compound; system; method; remark; formation energy relative to Rh(s), CH₄(g), H₂O(g) and H₂(g) [eV]
Rh(C5H7O2)2 adsorbed on B-modified Rh(111) (23.5 B adatoms per nm²); 1.57 nm² cell, acac: acetylacetonate; optB88-vdW//rev-vdW-DF2; "the same calculation in rev-vdW-DF2 missed its lab check on clean surfaces; the surface itself rearranges; the layer rearranges into a higher form than its reference, and a lower one may exist; the layer has a lower arrangement that the search missed; the search may have missed a lower arrangement of the layer"; 6.98